Relaxed structures from a DFT study of CH3CHI adsorbed on Rh(111) precovered with 3.0 CH2CHCH2 per nm²

They can include metastable forms and reference structures, such as a clean host or a free molecule. Learned potentials proposed many of the starting structures, and made any amorphous part.

A slab (C11H19IRh64), relaxed in rev-vdW-DF2 with the first 32 atoms held:
95
Lattice="10.7803 0 0 -5.3901 9.336 0 0 0 25" pbc="T T F"
Rh 0 1.556 6
Rh 2.695 1.556 6
Rh 5.39 1.556 6
Rh 8.085 1.556 6
Rh -1.347 3.89 6
Rh 1.347 3.89 6
Rh 4.043 3.89 6
Rh 6.738 3.89 6
Rh -2.695 6.224 6
Rh 0 6.224 6
Rh 2.695 6.224 6
Rh 5.39 6.224 6
Rh -4.043 8.558 6
Rh -1.348 8.558 6
Rh 1.348 8.558 6
Rh 4.043 8.558 6
Rh 1.347 0.778 8.2
Rh 4.043 0.778 8.2
Rh 6.738 0.778 8.2
Rh 9.433 0.778 8.2
Rh 0 3.112 8.2
Rh 2.695 3.112 8.2
Rh 5.39 3.112 8.2
Rh 8.085 3.112 8.2
Rh -1.347 5.446 8.2
Rh 1.347 5.446 8.2
Rh 4.043 5.446 8.2
Rh 6.738 5.446 8.2
Rh -2.695 7.78 8.2
Rh 0 7.78 8.2
Rh 2.695 7.78 8.2
Rh 5.39 7.78 8.2
Rh 2.685 0.014 10.379
Rh 5.384 0.011 10.365
Rh 8.087 0.012 10.375
Rh 10.767 0.014 10.363
Rh 1.341 2.339 10.388
Rh 4.029 2.336 10.386
Rh 6.732 2.342 10.388
Rh 9.421 2.344 10.401
Rh -0.003 4.661 10.385
Rh 2.699 4.659 10.377
Rh 5.38 4.668 10.388
Rh 8.083 4.666 10.374
Rh -4.042 7.002 10.36
Rh -1.347 7.004 10.378
Rh 1.354 7 10.363
Rh 4.044 7.006 10.379
Rh 5.365 1.55 12.504
Rh -0.015 1.579 12.506
Rh 2.718 6.22 12.491
Rh -2.704 6.258 12.493
Rh 1.325 8.546 12.511
Rh -4.071 8.57 12.495
Rh -1.38 3.929 12.627
Rh 1.37 3.91 12.615
Rh 4.046 3.865 12.621
Rh 6.726 3.93 12.601
Rh 0.026 6.217 12.586
Rh 5.411 6.263 12.612
Rh -1.357 8.569 12.593
Rh 4.037 8.556 12.611
Rh 8.063 1.566 12.676
Rh 2.654 1.537 12.76
C 7.891 0.09 14.609
C 4.822 3.668 14.605
C 6.039 4.476 14.6
C 1.276 4.592 14.626
C -1.221 4.702 14.614
C 0.06 5.405 14.593
C 5.87 5.929 14.646
C 2.501 1.388 14.714
C 3.599 8.496 14.68
H 1.482 8.996 14.668
C 7.993 1.498 14.799
H 4.975 2.623 14.91
H 2.175 5.144 14.933
H -2.069 5.326 14.928
H 6.749 6.499 14.98
H 3.303 7.476 14.953
H -1.217 3.736 15.145
H 3.958 4.121 15.122
H 6.947 4.054 15.058
H 0.104 6.406 15.054
H -4.417 9.236 15.073
H 0.434 1.584 15.211
H 8.933 1.871 15.217
H 7.101 2.013 15.165
H 1.19 3.637 15.166
H 4.956 6.273 15.151
H 4.49 8.84 15.213
I -1.313 8.939 15.195
H 3.035 2.171 15.268
C 1.274 0.896 15.434
H 1.409 0.858 16.529

A slab (C11H19IRh64), relaxed in rev-vdW-DF2 with the first 32 atoms held:
95
Lattice="10.7803 0 0 -5.3901 9.336 0 0 0 25" pbc="T T F"
Rh 0 1.556 6
Rh 2.695 1.556 6
Rh 5.39 1.556 6
Rh 8.085 1.556 6
Rh -1.347 3.89 6
Rh 1.347 3.89 6
Rh 4.043 3.89 6
Rh 6.738 3.89 6
Rh -2.695 6.224 6
Rh 0 6.224 6
Rh 2.695 6.224 6
Rh 5.39 6.224 6
Rh -4.043 8.558 6
Rh -1.348 8.558 6
Rh 1.348 8.558 6
Rh 4.043 8.558 6
Rh 1.347 0.778 8.2
Rh 4.043 0.778 8.2
Rh 6.738 0.778 8.2
Rh 9.433 0.778 8.2
Rh 0 3.112 8.2
Rh 2.695 3.112 8.2
Rh 5.39 3.112 8.2
Rh 8.085 3.112 8.2
Rh -1.347 5.446 8.2
Rh 1.347 5.446 8.2
Rh 4.043 5.446 8.2
Rh 6.738 5.446 8.2
Rh -2.695 7.78 8.2
Rh 0 7.78 8.2
Rh 2.695 7.78 8.2
Rh 5.39 7.78 8.2
Rh 0.002 0.008 10.343
Rh 2.695 0.013 10.38
Rh 5.389 0 10.385
Rh 8.069 0.007 10.38
Rh 4.037 2.326 10.382
Rh 6.73 2.339 10.393
Rh 9.419 2.331 10.374
Rh 1.348 2.357 10.416
Rh -0.002 4.668 10.38
Rh 2.683 4.665 10.364
Rh 5.385 4.666 10.384
Rh 8.076 4.666 10.357
Rh -1.348 7.008 10.375
Rh 1.342 7.013 10.378
Rh 4.042 6.987 10.371
Rh 6.732 6.997 10.366
Rh -0.007 1.555 12.507
Rh 5.368 1.582 12.511
Rh -1.373 3.881 12.494
Rh 4.016 3.876 12.506
Rh -2.701 6.229 12.483
Rh 2.693 6.231 12.489
Rh -4.064 8.57 12.497
Rh 4.066 8.56 12.488
Rh 6.73 3.92 12.624
Rh -0.033 6.224 12.579
Rh 1.39 8.549 12.609
Rh -1.352 8.567 12.586
Rh 8.093 1.567 12.703
Rh 5.373 6.244 12.726
Rh 2.674 1.546 12.754
Rh 1.34 3.93 12.769
C -0.221 5.795 14.629
C 1.95 8.785 14.638
C 7.363 0.902 14.708
C 6.57 4.353 14.688
C 0.474 4.513 14.724
C 5.437 5.27 14.721
C 2.636 1.357 14.764
C 8.554 1.671 14.793
C 1.892 4.476 14.771
C 5.543 6.682 14.821
H 6.403 1.385 14.939
H 4.46 4.815 14.922
H 2.397 5.45 14.853
H -1.271 5.76 14.944
H 2.924 8.317 14.853
H 9.484 1.143 15.017
H 7.517 4.798 15.029
H -0.107 3.649 15.06
H 0.321 6.611 15.124
H 6.518 7.12 15.059
H 0.767 0.345 15.194
H 3.353 2.05 15.232
H 8.504 2.693 15.173
H 6.368 3.391 15.176
H 4.687 7.25 15.197
H 1.143 8.313 15.208
I -1.623 8.764 15.172
H 2.41 3.667 15.282
H 0.745 2.095 15.478
C 1.363 1.192 15.568
H 1.565 1.032 16.643

A slab (C11H19IRh64), relaxed in rev-vdW-DF2 with the first 32 atoms held:
95
Lattice="10.7803 0 0 -5.3901 9.336 0 0 0 25" pbc="T T F"
Rh 0 1.556 6
Rh 2.695 1.556 6
Rh 5.39 1.556 6
Rh 8.085 1.556 6
Rh -1.347 3.89 6
Rh 1.347 3.89 6
Rh 4.043 3.89 6
Rh 6.738 3.89 6
Rh -2.695 6.224 6
Rh 0 6.224 6
Rh 2.695 6.224 6
Rh 5.39 6.224 6
Rh -4.043 8.558 6
Rh -1.348 8.558 6
Rh 1.348 8.558 6
Rh 4.043 8.558 6
Rh 1.347 0.778 8.2
Rh 4.043 0.778 8.2
Rh 6.738 0.778 8.2
Rh 9.433 0.778 8.2
Rh 0 3.112 8.2
Rh 2.695 3.112 8.2
Rh 5.39 3.112 8.2
Rh 8.085 3.112 8.2
Rh -1.347 5.446 8.2
Rh 1.347 5.446 8.2
Rh 4.043 5.446 8.2
Rh 6.738 5.446 8.2
Rh -2.695 7.78 8.2
Rh 0 7.78 8.2
Rh 2.695 7.78 8.2
Rh 5.39 7.78 8.2
Rh 2.679 0.015 10.37
Rh 5.39 0.003 10.355
Rh 8.085 0 10.399
Rh 10.758 0.01 10.367
Rh -1.352 2.35 10.38
Rh 1.347 2.334 10.372
Rh 4.044 2.333 10.365
Rh 6.741 2.334 10.391
Rh -0.012 4.661 10.362
Rh 2.696 4.675 10.353
Rh 5.396 4.677 10.38
Rh 8.083 4.663 10.384
Rh -4.045 7.007 10.352
Rh -1.359 6.998 10.379
Rh 1.353 7.007 10.37
Rh 4.055 7.009 10.455
Rh 0.011 1.584 12.495
Rh 5.388 1.558 12.536
Rh 4.04 3.898 12.483
Rh -2.697 6.245 12.527
Rh -0.029 6.218 12.542
Rh -4.068 8.589 12.492
Rh -1.393 8.573 12.535
Rh 1.314 8.551 12.535
Rh 8.112 1.571 12.602
Rh -1.337 3.907 12.647
Rh 1.386 3.921 12.559
Rh 6.712 3.859 12.592
Rh 2.7 6.214 12.566
Rh 5.435 6.215 12.724
Rh 4.034 8.557 12.736
Rh 2.666 1.562 12.754
C 1.524 5.171 14.408
H -3 6.198 14.548
C 6.696 6.484 14.51
C 2.718 1.919 14.59
C 6.258 4.027 14.646
C 0.111 5.529 14.562
H 2.238 6.004 14.638
C 8.369 1.324 14.685
C -0.849 4.421 14.656
C 5.774 5.408 14.722
C 3.166 9.223 14.736
I 5.043 0.014 14.83
C 4.415 8.58 14.842
H 3.393 2.739 14.905
H 1.872 4.268 14.936
H 2.284 8.609 14.934
H 9.245 1.898 15.007
H 5.537 3.274 14.989
H -0.403 3.485 15.027
H -4.242 7.453 14.981
H 7.443 1.685 15.144
H 7.241 3.862 15.108
H -0.134 6.466 15.082
H 5.291 9.189 15.067
H -1.767 4.664 15.205
H 4.829 5.604 15.242
H 4.427 7.569 15.25
H 1.714 0.28 15.574
C 1.943 1.343 15.729
H 0.978 1.878 15.823
H 2.474 1.46 16.688

A slab (C11H19IRh64), relaxed in rev-vdW-DF2 with the first 32 atoms held:
95
Lattice="10.7803 0 0 -5.3901 9.336 0 0 0 25" pbc="T T F"
Rh 0 1.556 6
Rh 2.695 1.556 6
Rh 5.39 1.556 6
Rh 8.085 1.556 6
Rh -1.347 3.89 6
Rh 1.347 3.89 6
Rh 4.043 3.89 6
Rh 6.738 3.89 6
Rh -2.695 6.224 6
Rh 0 6.224 6
Rh 2.695 6.224 6
Rh 5.39 6.224 6
Rh -4.043 8.558 6
Rh -1.348 8.558 6
Rh 1.348 8.558 6
Rh 4.043 8.558 6
Rh 1.347 0.778 8.2
Rh 4.043 0.778 8.2
Rh 6.738 0.778 8.2
Rh 9.433 0.778 8.2
Rh 0 3.112 8.2
Rh 2.695 3.112 8.2
Rh 5.39 3.112 8.2
Rh 8.085 3.112 8.2
Rh -1.347 5.446 8.2
Rh 1.347 5.446 8.2
Rh 4.043 5.446 8.2
Rh 6.738 5.446 8.2
Rh -2.695 7.78 8.2
Rh 0 7.78 8.2
Rh 2.695 7.78 8.2
Rh 5.39 7.78 8.2
Rh 2.685 4.668 10.345
Rh -0.003 9.333 10.349
Rh 0 0.019 10.374
Rh 2.695 0.01 10.393
Rh 1.352 2.336 10.399
Rh 4.035 2.339 10.353
Rh 6.726 2.342 10.38
Rh 9.412 2.336 10.38
Rh -2.693 4.667 10.397
Rh -0.019 4.668 10.371
Rh 5.391 4.677 10.369
Rh -4.035 7.013 10.351
Rh -1.333 7.006 10.418
Rh 1.344 6.993 10.382
Rh 4.039 6.98 10.402
Rh 2.69 9.335 10.36
Rh 5.373 1.585 12.487
Rh 1.345 3.888 12.492
Rh 4.013 3.902 12.477
Rh -4.073 8.579 12.522
Rh 1.333 8.561 12.492
Rh 4.021 8.557 12.499
Rh -0.039 1.537 12.593
Rh 8.013 1.504 12.644
Rh -1.398 3.874 12.575
Rh 6.681 3.907 12.632
Rh -2.683 6.247 12.551
Rh 2.705 6.23 12.617
Rh -1.339 8.593 12.624
Rh 2.676 1.584 12.729
Rh -0.015 6.24 12.675
Rh 5.396 6.25 12.655
C 6.814 6.798 14.379
H -2.881 6.494 14.508
C 7.92 1.394 14.632
H 1.135 4.311 14.636
C 1.221 5.412 14.602
C 3.797 1.164 14.652
C 6.312 4.367 14.669
C 5.862 5.767 14.686
C 2.559 5.922 14.699
C -1.287 9.08 14.676
C 2.495 1.697 14.843
H 4.65 1.853 14.754
C 0.023 6.16 14.791
H -4.131 7.805 14.795
I -0.905 2.627 14.945
H 3.295 5.161 14.983
H -0.268 8.886 15.024
H 7.206 2.083 15.103
H 5.583 3.675 15.115
H 7.314 4.227 15.112
H -0.858 5.616 15.147
H 3.596 8.889 15.087
H 1.712 1.021 15.199
H 2.402 2.727 15.199
H 2.691 6.878 15.215
H 0.141 7.147 15.236
H -2.028 8.453 15.19
H 4.982 6.046 15.27
H 1.837 8.844 15.328
C 8.124 0.143 15.447
H 8.247 0.352 16.524

A slab (C11H19IRh64), relaxed in rev-vdW-DF2 with the first 32 atoms held:
95
Lattice="10.7803 0 0 -5.3901 9.336 0 0 0 25" pbc="T T F"
Rh 0 1.556 6
Rh 2.695 1.556 6
Rh 5.39 1.556 6
Rh 8.085 1.556 6
Rh -1.347 3.89 6
Rh 1.347 3.89 6
Rh 4.043 3.89 6
Rh 6.738 3.89 6
Rh -2.695 6.224 6
Rh 0 6.224 6
Rh 2.695 6.224 6
Rh 5.39 6.224 6
Rh -4.043 8.558 6
Rh -1.348 8.558 6
Rh 1.348 8.558 6
Rh 4.043 8.558 6
Rh 1.347 0.778 8.2
Rh 4.043 0.778 8.2
Rh 6.738 0.778 8.2
Rh 9.433 0.778 8.2
Rh 0 3.112 8.2
Rh 2.695 3.112 8.2
Rh 5.39 3.112 8.2
Rh 8.085 3.112 8.2
Rh -1.347 5.446 8.2
Rh 1.347 5.446 8.2
Rh 4.043 5.446 8.2
Rh 6.738 5.446 8.2
Rh -2.695 7.78 8.2
Rh 0 7.78 8.2
Rh 2.695 7.78 8.2
Rh 5.39 7.78 8.2
Rh 2.693 4.672 10.346
Rh 2.707 0.006 10.377
Rh 8.068 0.005 10.385
Rh 1.347 2.341 10.371
Rh 4.042 2.319 10.363
Rh 6.735 2.338 10.393
Rh 9.418 2.347 10.361
Rh -0.018 4.681 10.361
Rh 5.391 4.67 10.357
Rh 8.069 4.686 10.372
Rh -4.037 7.003 10.373
Rh -1.337 7.014 10.433
Rh 1.345 7.008 10.417
Rh 4.025 6.988 10.384
Rh 0.013 9.325 10.387
Rh 5.386 9.328 10.354
Rh -0.003 1.565 12.494
Rh 5.378 1.571 12.514
Rh -1.37 3.909 12.494
Rh 1.327 3.872 12.515
Rh 4.033 3.876 12.473
Rh -4.067 8.589 12.505
Rh 4.073 8.55 12.502
Rh 6.7 3.902 12.612
Rh -0.017 6.218 12.645
Rh 2.723 6.189 12.619
Rh 5.402 6.221 12.601
Rh -2.716 6.258 12.616
Rh -1.337 8.586 12.61
Rh 1.413 8.585 12.642
Rh 2.654 1.579 12.691
Rh 8.109 1.603 12.672
H 1.256 4.073 14.569
C 6.256 4.284 14.647
C 1.34 5.186 14.554
C 6.146 5.743 14.6
C -3.387 6.498 14.628
C 2.23 8.962 14.591
C 7.649 1.079 14.715
C 2.698 1.721 14.696
C 8.862 1.816 14.691
C 2.661 5.729 14.697
C 0.111 5.902 14.737
H 3.24 8.518 14.71
H 9.795 1.266 14.841
H 3.436 4.993 14.94
H -3.496 7.549 14.918
H 3.3 2.577 15.043
H 5.353 3.75 14.977
H -0.744 5.29 15.043
H 5.25 6.223 15.029
I 4.217 0.058 15.122
H 6.736 1.577 15.053
H 8.88 2.846 15.059
H 7.151 3.911 15.168
H -2.551 6.021 15.163
H 1.51 8.44 15.237
H 2.757 6.657 15.268
H 0.168 6.86 15.264
H 1.012 0.513 15.357
H 0.796 2.272 15.506
C 1.527 1.453 15.613
H 1.828 1.416 16.674

A slab (C11H19IRh64), relaxed in rev-vdW-DF2 with the first 32 atoms held:
95
Lattice="10.7803 0 0 -5.3901 9.336 0 0 0 25" pbc="T T F"
Rh 0 1.556 6
Rh 2.695 1.556 6
Rh 5.39 1.556 6
Rh 8.085 1.556 6
Rh -1.347 3.89 6
Rh 1.347 3.89 6
Rh 4.043 3.89 6
Rh 6.738 3.89 6
Rh -2.695 6.224 6
Rh 0 6.224 6
Rh 2.695 6.224 6
Rh 5.39 6.224 6
Rh -4.043 8.558 6
Rh -1.348 8.558 6
Rh 1.348 8.558 6
Rh 4.043 8.558 6
Rh 1.347 0.778 8.2
Rh 4.043 0.778 8.2
Rh 6.738 0.778 8.2
Rh 9.433 0.778 8.2
Rh 0 3.112 8.2
Rh 2.695 3.112 8.2
Rh 5.39 3.112 8.2
Rh 8.085 3.112 8.2
Rh -1.347 5.446 8.2
Rh 1.347 5.446 8.2
Rh 4.043 5.446 8.2
Rh 6.738 5.446 8.2
Rh -2.695 7.78 8.2
Rh 0 7.78 8.2
Rh 2.695 7.78 8.2
Rh 5.39 7.78 8.2
Rh 2.686 0.001 10.354
Rh 5.383 0.001 10.383
Rh 8.075 0.004 10.37
Rh 10.768 0.008 10.376
Rh 1.337 2.334 10.404
Rh 4.043 2.329 10.351
Rh 6.74 2.331 10.397
Rh -1.35 2.354 10.384
Rh -2.692 4.666 10.374
Rh 0.006 4.68 10.4
Rh 2.694 4.668 10.358
Rh 5.394 4.665 10.359
Rh -4.034 6.995 10.365
Rh -1.335 7.017 10.41
Rh 1.336 7 10.364
Rh 4.036 7.022 10.392
Rh 2.666 1.562 12.519
Rh 8.052 1.56 12.519
Rh 4.047 3.887 12.485
Rh 5.378 6.224 12.5
Rh -4.064 8.534 12.489
Rh 1.349 8.558 12.509
Rh 5.39 1.547 12.612
Rh 0.004 1.554 12.61
Rh -1.361 3.884 12.569
Rh 1.385 3.88 12.615
Rh -2.724 6.227 12.555
Rh 2.706 6.189 12.564
Rh 0.052 6.271 12.644
Rh 6.673 3.886 12.676
Rh 4.041 8.545 12.67
Rh -1.404 8.558 12.679
C 3.78 0.626 14.559
H 2.868 1.269 14.595
C 1.782 4.302 14.648
C 2.098 5.734 14.579
C 0.959 6.655 14.572
C 9.488 0.596 14.667
C 5.044 1.317 14.681
C -0.111 1.417 14.711
C 6.692 3.993 14.687
H 8.516 1.11 14.768
H 1.222 7.712 14.768
C 4.103 8.512 14.791
C -1.8 8.566 14.768
I -2.06 4.983 14.883
H 2.596 3.665 15.024
H 3.046 6.059 15.033
H -2.813 8.218 14.994
H 5.857 0.729 15.131
H 0.786 0.922 15.106
H 4.957 2.32 15.105
H -0.258 2.427 15.102
H 5.656 5.859 15.085
H 5.036 8.052 15.136
H 6.92 3.03 15.164
H 0.833 4.068 15.151
H 0.126 6.37 15.237
H 3.199 8.046 15.188
H -1.01 8.026 15.296
H 4.709 4.396 15.397
C 5.719 4.831 15.484
H 5.976 4.878 16.558

A slab (C9H15Rh64), relaxed in rev-vdW-DF2 with the first 32 atoms held:
88
Lattice="10.7803 0 0 -5.3901 9.336 0 0 0 25" pbc="T T F"
Rh 0 1.556 6
Rh 2.695 1.556 6
Rh 5.39 1.556 6
Rh 8.085 1.556 6
Rh -1.347 3.89 6
Rh 1.347 3.89 6
Rh 4.043 3.89 6
Rh 6.738 3.89 6
Rh -2.695 6.224 6
Rh 0 6.224 6
Rh 2.695 6.224 6
Rh 5.39 6.224 6
Rh -4.043 8.558 6
Rh -1.348 8.558 6
Rh 1.348 8.558 6
Rh 4.043 8.558 6
Rh 1.347 0.778 8.2
Rh 4.043 0.778 8.2
Rh 6.738 0.778 8.2
Rh 9.433 0.778 8.2
Rh 0 3.112 8.2
Rh 2.695 3.112 8.2
Rh 5.39 3.112 8.2
Rh 8.085 3.112 8.2
Rh -1.347 5.446 8.2
Rh 1.347 5.446 8.2
Rh 4.043 5.446 8.2
Rh 6.738 5.446 8.2
Rh -2.695 7.78 8.2
Rh 0 7.78 8.2
Rh 2.695 7.78 8.2
Rh 5.39 7.78 8.2
Rh 5.381 4.671 10.349
Rh -4.044 7.008 10.348
Rh 2.682 0.007 10.364
Rh 5.377 0.002 10.381
Rh 10.765 0.007 10.384
Rh -1.34 2.334 10.37
Rh 1.341 2.346 10.426
Rh 4.032 2.329 10.355
Rh 6.73 2.315 10.38
Rh -2.684 4.667 10.357
Rh 0.007 4.671 10.394
Rh 2.688 4.664 10.359
Rh -1.334 7.021 10.412
Rh 1.333 7.004 10.361
Rh 4.025 7.019 10.395
Rh 2.689 9.329 10.371
Rh 2.666 1.56 12.529
Rh 8.051 1.564 12.508
Rh -1.385 3.892 12.524
Rh 4.076 3.897 12.492
Rh 6.731 3.897 12.516
Rh -2.716 6.206 12.52
Rh 2.715 6.221 12.511
Rh 5.405 6.207 12.512
Rh -4.055 8.527 12.498
Rh 1.335 8.547 12.504
Rh -0.032 1.545 12.625
Rh 5.401 1.562 12.624
Rh -0.014 6.219 12.625
Rh 1.369 3.871 12.694
Rh -1.381 8.546 12.666
Rh 4.03 8.532 12.734
C 3.871 0.737 14.587
H 2.952 1.366 14.61
C 1.578 5.243 14.58
H 2.549 5.784 14.605
C 9.341 0.244 14.706
C -0.388 1.253 14.687
C 5.132 1.427 14.716
C 0.382 6.05 14.689
C 1.651 3.839 14.8
C 4.178 8.184 14.838
C -1.715 8.668 14.765
H 8.317 0.61 14.871
H 0.578 7.066 15.05
H -2.73 8.333 15.006
H 0.569 0.925 15.121
H -0.723 2.222 15.076
H 5.087 2.459 15.084
H 2.63 3.433 15.076
H 5.18 7.834 15.107
H 5.947 0.841 15.161
H -0.482 5.57 15.167
H 3.364 7.56 15.216
H 0.805 3.362 15.296
H -0.933 8.119 15.291
